Simulation summary

formula & case & functional & remark & trap level Et − Ev (2-/0) [eV] & trap depth Ec − Et (2-/0) [eV] \\
\hline
alpha-quartz O2Si & pair made of an Al-on-Si substitution and Na at an interstitial site & HSE06 & the host may rearrange around Al_Si–Na_i(-2); some electrons of Al_Si–Na_i(-2) may be the host's own & 7.53 & 0.26 \\